DFT results

Within DFT-r2SCAN, tetragonal U$_2$Co$_2$Al in No. 127 is found to have a states at the Fermi level of 0.82 per eV per atom. Within r2SCAN+rVV10, tetragonal CsCd$_4$Sb$_3$ in No. 123 is found to have a states at the Fermi level of 0.070 per eV per atom. Within DFT-r2SCAN, rhombohedral Zr$_2$Ti$_3$Rh in No. 166 is found to have a states at the Fermi level of 1.13 per eV per atom. Within DFT-r2SCAN, Ti8MnCu3 in P4/mmm is found to have a states at the Fermi level of 0.61 per eV per atom. tetragonal LaCuPF in No. 129 was studied in DFT-r2SCAN, where its states at the Fermi level equals 0.043 per eV per atom. Sc6ON2 in C2/m was studied in DFT-r2SCAN, where its states at the Fermi level equals 0.55 per eV per atom. Within DFT-r2SCAN, rhombohedral La$_2$Mg$_{16}$Sn in No. 160 is found to have a states at the Fermi level of 0.31 per eV per atom. Within DFT-r2SCAN, Zr12AgAl3 in P4/mmm is found to have a states at the Fermi level of 0.91 per eV per atom. Within DFT-r2SCAN, triclinic Cr$_2$Rh$_9$Pt in No. 2 is found to have a states at the Fermi level of 1.02 per eV per atom. monoclinic V$_2$Te$_3$Se in No. 6 was studied in r2SCAN+rVV10, where its states at the Fermi level equals 0.44 per eV per atom. Ir2PdZn4 in I4/mmm was studied in DFT-r2SCAN, where its states at the Fermi level equals 0.18 per eV per atom. monoclinic MnGa in No. 12 was studied in DFT-r2SCAN, where its states at the Fermi level equals 0.37 per eV per atom. Within DFT-r2SCAN, monoclinic MnRhZn in No. 8 is found to have a states at the Fermi level of 0.35 per eV per atom. hexagonal Sc$_2$Ru$_{12}$P$_7$ in No. 174 was studied in DFT-r2SCAN, where its states at the Fermi level equals 0.48 per eV per atom. Within DFT-r2SCAN, BaCa2Ga4 in Immm is found to have a states at the Fermi level of 0.61 per eV per atom. Within DFT-r2SCAN, tetragonal CaNiIrSi$_2$ in No. 119 is found to have a states at the Fermi level of 0.41 per eV per atom.